DFT results

According to DFT-LDA, Ti<sub>2</sub>Fe<sub>2</sub>Rh<sub>2</sub>AlGa [No. 115] has a density of states N(E) averaged over approximately E<sub>F</sub> ± 0.2 eV of 0.142 states/eV per atom.
At the r²SCAN level, NiGe [No. 12] (biaxially strained by +1.5% in the (001) plane, cell otherwise fixed) shows a density of states N(E) averaged over approximately E<sub>F</sub> ± 0.2 eV of 0.389 states/eV per atom, an energy relative to the unstrained structure of 6.196 meV atom⁻¹ and a mean in-plane stress σ<sub>∥</sub> (positive = tensile) of 4.779 GPa.